Computed values

Within r²SCAN+rVV10 on r²SCAN geometries, an extra Rh atom in amorphous Al2SiO5 (charge +1, Fermi level at mid-gap, mean over cells' lowest sites) (remark: not checked against measurements; a learned potential made the glass) is found to have an E$_{sol}$ (ref. bulk Rh) of 2.69 eV and an E$_{sol}$ vs. isolated Rh atom of -3.09 eV.
Within PBEsol, BaTiO$_{3}$ (perovskite, 8 f.u.) with In-for-Ti substitution (×1) and interstitial H (×1) (lowest-energy configuration found, zero stress, space group P1, pseudocubic axes a ≤ b ≤ c, single-domain response at 0 K and constant strain) (remark: the same calculation in r2SCAN+rVV10 missed its lab check; functionals disagree over twofold along one direction; the cell is polar, so this may be a frozen ferroelectric's response) is found to have a minimum eigenvalue of the total (electronic + ionic) dielectric tensor of 26.3, an intermediate principal static relative permittivity of 41.0 and a highest principal value of the static permittivity tensor of 66.5.
Within G0W0@ωB97X-D3(BJ)//ωB97X-D3(BJ), gaseous ZnEt2(SMe2) (name: (dimethyl sulfide)diethylzinc) (remark: not checked against measurements) is found to have an E$_{B}$ of occupied level 8 (numbered from the HOMO, degenerate levels grouped) of 12.3 eV, an E$_{B}$ of occupied level 9 (numbered from the HOMO, degenerate levels grouped) of 13.3 eV, an E$_{B}$ of occupied level 10 (numbered from the HOMO, degenerate levels grouped) of 13.9 eV, an E$_{B}$ of occupied level 11 (numbered from the HOMO, degenerate levels grouped) of 14.1 eV, an E$_{B}$ of occupied level 12 (numbered from the HOMO, degenerate levels grouped) of 14.4 eV and an E$_{B}$ of occupied level 13 (numbered from the HOMO, degenerate levels grouped) of 14.8 eV.
the aqueous cleavage of the Zn-O bond of Zn(OH)(H2O)2-OIn(OH)2(H2O) (a cluster model of an oxide of In, Ga, Zn or Sn, such as IGZO or ITO) by H2O2 (keeping its O-O bond) (extra explicit waters: 3, etchant: 1 M, path: new group binds to the metal first) was studied in ωB97M-V/SMD//B3LYP-D4 (remark: this method missed its lab check; includes the metal's uptake of water; the metal may hold too few waters; forms with a further bridge, which can be much lower, were left out), where its ΔE‡_el (separated reactants → TS1, Zn-O bond formation) equals -67.7 kJ/mol, its electronic energy of intermediate I1 (bond retained, non-aqua ligand newly attached to the metal) measured from the separated-reactant limit equals -71.5 kJ/mol, its electronic energy of the hydrogen-transfer transition state (TS2) referenced to the infinitely separated reactants equals -70.5 kJ/mol, its electronic energy ΔE of intermediate 2 measured from the isolated reactants, with the bond retained and a new non-aqua ligand on the metal equals -78.5 kJ/mol and its ΔE$_{el}$ of the Zn–O bond-breaking transition state TS3 vs. separated reactants equals -43.9 kJ/mol.
N-terminated B1 TaN(111) in contact with fcc copper (111) (lower crystal first, 9:13 ratio of surface cells, max. strain 1.2%, 14° between close-packed directions of adjacent crystals) was studied in PBEsol (remark: the same calculation in r2SCAN missed its lab check; an idealized interface; a layer is distorted or partly rebuilt; this functional has a lower form; counted to the lower form of the bare face), where its W$_{adh}$ for TaN (bottom)/Cu (top) equals 1.19 J m⁻².
Within r2SCAN, an O atom (bonded to 2 In and 2 Zn at 1.97 to 2.25 Å) (the lower in coupling of 2 such) in In-Zn-O in the amorphous phase (In:Zn at. ratio 1:2) (defect-free, melt-quenched sample 4) (remark: such values missed their lab check; a learned potential made the glass) is found to have a NQCC C_Q for ¹⁷O of -3.27 MHz and an asymmetry η$_{Q}$ of the quadrupole coupling tensor of 0.84.
Substitutional boron adjacent to substitutional gold in Si-I (μ$_{tot}$(q = 0) = 2 μB, μ$_{tot}$(q = -1) = 3 μB) was studied in HISS (remark: the spin is unsure; the pair isn't bound at some charges; the carrier changes its orbital on the way; such barriers missed their lab check, and real ones can be far lower), where its classical activation energy for electron capture at charge 0, from the CC diagram equals 1.01 eV, its non-radiative electron-capture barrier by Marcus theory, starting from charge state 0 equals 0.97 eV and its Marcus hole-capture barrier, q = -1 equals 0.68 eV.
Within r²SCAN on r²SCAN+rVV10 geometries, a T-phase (P42/nmc) Hf$_{0.5}$Zr$_{0.5}$O$_{2}$ (112) film with 8 layers of metal ions and vacuum on both sides (Miller indices referred to a 3.6 × 3.6 × 5.2 Å cell, alternating Hf and Zr planes, 2 H$_{2}$O adsorbed per 37 Å² cell on each surface) (remark: the same calculation in r2SCAN+rVV10 missed its lab check; it may have no barrier to the lower form; only metastable) is found to have a γ$_{surf}$ (mean of both faces, relative to the crystal and free H2O at 0 K) of 0.2 J m⁻².
the reaction Cu(hfac)2(g) + 16 O3(g) + 5 H2(g) → Cu(s) + 10 CO2(g) + 16 O2(g) + 12 HF(g) (hfac: hexafluoroacetylacetonate) was studied in ωB97M(2) with measured sublimation enthalpies (remark: the same calculation in ωB97M-V missed its lab check), where its reaction enthalpy at 298 K equals -71.20 eV.
Sb impurity in orthorhombic Mo$_{2}$C in Pbcn (Δμ$_{i}$ ≤ 0 and vacancy E$_{f}$ ≥ 0 as the only bounds on the rich limits, no limits from other compounds) was studied in r2SCAN (remark: this method missed its lab check; this route is in doubt), where its equilibrium E$_{a}$ for Mo-vacancy-assisted diffusion from the ground-state site, Mo-rich equals 4.53 eV and its equilibrium activation energy Q for diffusion via Mo vacancies in the C-rich limit, measured from its lowest-energy site equals 4.28 eV.
An O atom (bonded to 1 In, 1 Ga and 1 Zn; 1.97 Å from the defect) at interstitial H (charge +1; as a hydroxyl; nearest metals Zn at 2.4 Å, Zn at 2.4 Å, Zn at 2.6 Å, Ga at 2.8 Å and Zn at 2.8 Å) in amorphous In-Ga-Zn oxide (In:Ga:Zn = 1:3:6) was studied in r2SCAN (remark: not checked against measurements; a learned potential made the glass; includes a lasting rearrangement of the glass; without the cell's charged background, about 0.2 eV higher per unit of positive charge; with the core hole its sign may differ), where its O 1s XPS binding energy shift (initial-state approximation) referenced to the mean of all O sites in the defect-free film equals 0.08 eV and its O 1s BE shift (initial state only, same atom, defective minus pristine) equals 0.27 eV.
Within HSE06 on r²SCAN geometries, a Zn atom (bonded to 4 O; 3.92 Å from the defect) at an O vacancy (charge +2; the missing O was bonded to 1 In, 1 Ga and 2 Zn; nearest metals Zn at 2.2 Å, Zn at 2.4 Å, Ga at 2.5 Å, In at 2.6 Å and Ga at 3.5 Å) in non-crystalline InGaZnO$_{4}$ (remark: such values missed their lab check; a learned potential made the glass) is found to have a nuclear quadrupole coupling constant C_Q of ⁶⁷Zn of -20.2 MHz.
Within r²SCAN+rVV10//rev-vdW-DF2, H$_{2}$O$_{2}$* → OOH* + H* on Mo(110) already carrying 2.9 × 10¹⁴ (CH$_{3}$)$_{3}$CN/cm² (lateral cell area: 1.75 nm²) (remark: the same calculation in rev-vdW-DF2 missed its lab check on clean surfaces' barriers; only an estimate, as no saddle converged; a reactant or product has no intact minimum) is found to have an apparent activation barrier, referenced to the gas-phase reactant of -1.02 eV.
Within LDA on r²SCAN+rVV10 geometries, an unsupported (010) thin film of β-phase (C2/m) Ga$_{2}$O$_{3}$ with a thickness of 10 cation layers (nitrogen incorporated at both surfaces, 2 × (2 N replacing 3 O) per side in each 69 Å² surface cell, axes of the 12.2 × 3.0 × 5.8 Å cell) (remark: not checked against measurements; it may have no barrier to the lower form; only metastable) is found to have a γ$_{surf}$ (mean of both faces, relative to the crystal and free NH3 and H2O at 0 K) of 3.2 J m⁻², an energy relative to the bulk β (C2/m) phase and free NH3 and H2O at 0 K of 692.3 meV per cation, an oxygen-to-nitrogen exchange reaction energy of the bare film with NH$_{3}$, evolving H$_{2}$O, per 3 O replaced by 2 N (negative when favoured) of 3.431 eV and a size of the vacuum-level shift from one face to the other of 0.02 eV.
O_N at a two-Si-backed N dangling-bond site near the interface of Si$_{3}$N$_{4}$ with the polar faces of Al$_{0.25}$Ga$_{0.75}$N (N-face (000$\bar{1}$) Al$_{0.25}$Ga$_{0.75}$N/a-Si$_{3}$N$_{4}$ interface 2, 1.8 Å into the Si$_{3}$N$_{4}$) was studied in HSE06 (remark: one site in one model; one charge is only metastable; a nearby site is lower; a lower state of another sort isn't counted; this method missed its lab check), where its E$_{t}$ − E$_{v}$ (0/-1), Al$_{0.25}$Ga$_{0.75}$N equals 5.08 eV.
A sodium interstitial defect adjacent to boron incorporated on the silicon sublattice in α-quartz SiO$_{2}$ in P3$_{2}$21 (charge -1, spin 1/2, about C1 symmetry, nucleus: Si with 4 O at 1.66 to 1.75 Å, with the most spin) was studied in PBEsol on HSE06 geometries (remark: this charge is never the stable one; the isotropic part lacks core polarization), where its ²⁹Si isotropic hyperfine coupling constant equals -891 MHz and its ²⁹Si anisotropic HFCC A$_{aniso}$ (A∥ = A$_{iso}$ + 2A_aniso) equals -31.6 MHz.